According to RPBE//rev-vdW-DF2, the reaction MoO₂Br₂* + H* → MoO₂Br* + HBr* on Mo/Si-terminated tetragonal MoSi₂(110) (remark: this method puts whole depositions too far uphill) has a ΔE of reaction with adsorbates at infinite separation of 1.13 eV.